SiO2 layer on Si0.75Ge0.25(110) strained to match silicon in-plane, Si dangling bond (backed by three Si, a centre of the Pb family) near the interface, 0.9 Å into the Si0.75Ge0.25 from interface 1, total charge +1, reaction: Si-H + H on an anion → bare Si + H2 by HISS (remark: one path at one site in one model; the same calculation in HSE06 missed its lab check) -> initial-state energy relative to an isolated neutral dangling bond, gas-phase H2 and a hole at the valence-band maximum of Si0.75Ge0.25 -0.43 eV, saddle-point energy referenced to the lone neutral dangling bond, a free H2 molecule and a hole at the Si0.75Ge0.25 VBM 0.50 eV, FS energy vs. bare neutral DB, H2(g) and a hole at the Si0.75Ge0.25 VB edge 0.06 eV
threefold-coordinated Si atom bonded to two Ge and one Si close to the interface between a HfO2/SiO2 bilayer and Si0.75Ge0.25(001) epitaxially strained to Si, 0.6 Å into the Si0.75Ge0.25 from interface 4, the lower (001) face of Si0.75Ge0.25 against SiO2, total charge +1, reaction: Si-H + H on an anion → bare Si + H2 by r2SCAN (remark: one path at one site in one model; the same calculation in HSE06 missed its lab check) -> initial-state energy relative to an isolated neutral dangling bond, gas-phase H2 and a hole at the valence-band maximum of Si0.75Ge0.25 0.90 eV, saddle-point energy referenced to the lone neutral dangling bond, a free H2 molecule and a hole at the Si0.75Ge0.25 VBM 1.31 eV